{"compound": "TaGa2Al", "space_group": "I4/mmm", "method": "r²SCAN", "states at the Fermi level per eV per atom of its element (Ta 5d)": 0.46, "states at the Fermi level per eV per atom of its element (Ga 4s)": 0.013, "states at the Fermi level per eV per atom of its element (Ga 4p)": 0.041, "states at the Fermi level per eV per atom of its element (Al 3p)": 0.017}
{"compound": "C7H8O2S", "space_group": "P-1", "method": "r²SCAN+rVV10", "electron mass (at 3° from [110]) [m_e]": 1.8, "electron mass (at 16° from [1−10]) [m_e]": 4.6, "electron mass (at 16° from the normal to the ab plane) [m_e]": 8.8}
{"compound": "Pa2Y5O12", "space_group": "C2/m", "method": "r²SCAN", "effective density of valence states at 300 K [per cm³]": 6.5e+20, "distance to the next valence band of its spin [eV]": 2.68, "distance to the valence top of the other spin [eV]": 2.74}
{"compound": "IrRuMnTi", "space_group": "F-43m", "method": "r²SCAN", "states at the Fermi level per eV per atom of its element (Ti 3d)": 0.90, "states at the Fermi level per eV per atom of its element (Mn 3d)": 0.46, "states at the Fermi level per eV per atom of its element (Ru 4d)": 0.84, "states at the Fermi level per eV per atom of its element (Ir 5d)": 0.53}